Simulation summary

1. interfacial N dangling bond backed by two Si and one Al, with F added, in Si₃N₄ on the polar faces of Al₀.₂₅Ga₀.₇₅N, 1.1 Å into a-Si₃N₄ from interface 1, where Si₃N₄ meets the metal-polar (0001) face of Al₀.₂₅Ga₀.₇₅N: HSE (remark: one site in one model; the carrier is trapped on other atoms nearby; the site was built around H, so may be tight; a lower structure may be missing; a nearby site is lower; a lower state of another sort isn't counted; not checked against measurements) binding energy of F relative to a free F atom (positive if bound), charge state 0 before and after binding 1.74 eV, binding energy with respect to free atomic fluorine (positive if favorable) for a Fermi level at the Al₀.₂₅Ga₀.₇₅N valence band edge 1.74 eV
2. an O vacancy with added F near the interface of amorphous ZrO2 on amorphous Al2O3, 0.9 Å into the amorphous Al2O3 from interface 1: HSE (remark: one site in one model; includes a wider rearrangement of the stack; a lower structure may be missing; not checked against measurements) binding energy of F relative to a free F atom (positive if bound), Fermi level at the VBM of amorphous ZrO₂ 2.45 eV, Eb(F) at EF = midgap of a-ZrO₂ (vs. free F atom, Eb > 0 means bound) 4.98 eV
3. an O vacancy with added F near the interface of monoclinic HfO2(001) on amorphous SiO2, 2.0 Å into the amorphous SiO2 from interface 1: HISS (remark: one site in one model; not checked against measurements) binding energy of F relative to a free F atom (positive if bound), charge state +1 before and after binding 7.08 eV, binding energy (positive if bound) relative to a free F atom (Fermi level at the VBM of monoclinic HfO2) 2.14 eV, binding energy (positive if bound) relative to a free F atom (Fermi level at mid-gap of monoclinic HfO2) 5.40 eV
4. missing As atom with added F near the Al₂O₃-on-Ga-terminated-GaAs(001) interface, distance into GaAs from interface 1: 1.7 Å (upper cation-terminated (001) face of GaAs, Al₂O₃ overlayer): r²SCAN (remark: one site in one model; the defect moves or rebonds away from this site; includes a wider rearrangement of the stack; a lower state of another sort isn't counted; not checked against measurements) binding energy of F relative to a free F atom (positive if bound), charge state +1 before and after binding 4.34 eV
5. missing O atom with added F near the Al₂O₃-on-As-terminated-In₀.₅Ga₀.₅As(001) interface, 1.8 Å into amorphous Al₂O₃ from interface 1, the upper As-terminated In₀.₅Ga₀.₅As(001) face against Al₂O₃: r²SCAN (remark: one site in one model; the carrier is trapped on other atoms nearby; not checked against measurements) binding energy of F relative to a free F atom (positive if bound), charge state +1 before and after binding 6.69 eV
6. a Si dangling bond (backed by three O) with added F near the interface of SiO2 on Si(001) (model 2), 2.6 Å into the amorphous SiO2 from interface 1: r²SCAN (remark: one site in one model; the site was built around H, so may be tight; a lower structure may be missing; not checked against measurements) binding energy of F relative to a free F atom (positive if bound), charge state 0 before and after binding 7.11 eV, dissociation energy to release a free F atom with the Fermi level at the VBM of Si (positive if bound) 7.11 eV, E_bind (isolated F atom reference, EF = EV + Eg/2 of Si, > 0 if bound) 7.11 eV, F detachment energy to a free atom (electron chemical potential at the Si conduction band bottom, positive if bound) 7.11 eV
7. an O vacancy with added F near the interface of Si4O5N2 on Si(001), 1.5 Å into the amorphous Si4O5N2 from interface 1: r²SCAN (remark: one site in one model; not checked against measurements) dissociation energy to release a free F atom with the Fermi level at the VBM of Si (positive if bound) 4.81 eV, E_bind (isolated F atom reference, EF = EV + Eg/2 of Si, > 0 if bound) 4.43 eV
8. F-decorated O vacancy near the interface of amorphous Al₂O₃ on amorphous SiO₂, d_int = 5.2 Å (in a-Al₂O₃, from interface #1): HSE (remark: one site in one model; includes a wider rearrangement of the stack; not checked against measurements) binding energy of F relative to a free F atom (positive if bound), charge state +1 before and after binding 7.61 eV